HSEsol predicts that a (112̄0)-oriented In₄GaAsSb₄ surface (space group R3m, #160) (film 6.7 angstroms in thickness) (remark: doubtful: this k-mesh is coarse for a metal) has an ionization potential (IP) of 5.0 eV.